First-principles data

## zirconium aluminum phosphide Zr<sub>6</sub>Al<sub>2</sub>P (space group P31m, #157), neutral Al antisite on the P site (Al<sub>P</sub>), 54-atom simulation cell, with respect to the elemental phases
MS1 results
remark: doubtful: it includes the strain energy of another functional's geometry
defect formation enthalpy ΔH<sub>f</sub>: 3.23 eV

## TlCuZrSe3 (space group Cmcm), neutral Se vacancy (4-fold site), 36-atom cell, from the pure elements
PET-OMat-S (machine-learned potential) results
defect formation enthalpy ΔH<sub>f</sub>: 2.51 eV

## Li2CdSiTe2Se2 (space group C2)
DFT-PBEsol results
polycrystalline longitudinal sound velocity: 3.351 km s⁻¹
polycrystalline shear wave velocity: 1.686 km s⁻¹
elastic Debye temperature θ<sub>D</sub>: 189.4 K

## SnCl2 (space group C2/m), sheet, 2 layers
DFT-r2SCAN results
CBM effective mass: 0.86 m0

## CrSeBr (chromium selenide bromide) (space group P3m1, #156), two-dimensional crystal, 1-layer
DFT (LDA) results
net spin moment: 1.00 μB per atom

## intermetallic BaNi<sub>3</sub>Zn<sub>2</sub> (space group P6/mmm, #191), neutral missing Ba atom (v<sub>Ba</sub>), calculated in a cell of 36 atoms
vdW-DF3-opt1 results
DOS within ~0.4 eV of E<sub>F</sub>: 0.577 states/eV per atom

## ytterbium nickel silicide YbNi<sub>2</sub>Si<sub>2</sub> (space group I4/mmm, #139), (100) surface plane, film thickness 3.9 Å
DFT-r2SCAN results
remark: doubtful
surface energy per unit area: 1.71 J/m2

## intermetallic MgGdAg (space group P31m, #157), Hf atom occupying a Gd lattice site (Hf<sub>Gd</sub>), sublattice concentration 1/9
DFT-PBEsol results
remark: not the ground state
a-axis lattice constant: 7.580 Å
lattice parameter c: 4.118 Å
mean distance between the dopant and its 11 nearest neighbours: 3.153 Å
relative variation of the volume per atom: -2.067 %

## V<sub>2</sub>CSn MAX phase (space group P6<sub>3</sub>/mmc, #194), (11-20) surface plane, film thickness 6.2 Å
DFT-HSE06 results
remark: doubtful: it includes the strain energy of another functional's geometry
surface energy per unit area: 2.10 J/m2

## Ba<sub>2</sub>SeTe (space group R-3m, #166), (11-20) surface plane, film thickness 14.3 Å
DFT-HSE06 results
E<sub>vac</sub> − E<sub>VBM</sub>: 4.42 eV

## intermetallic Y<sub>5</sub>Ru<sub>4</sub>Ni (space group P4/mmm, #123)
DFT-PBEsol results
remark: without LO-TO splitting
ω<sub>max</sub>(Γ): 223 1/cm

## Ga<sub>4</sub>NP<sub>2</sub>As (space group P3m1, #156), (11-20) surface plane, film thickness 9.3 Å
HLE17 results
remark: doubtful: the cells may differ in a second way, such as a distortion that only some of them made, so their differences needn't come from the stated change
electron affinity (EA): 4.74 eV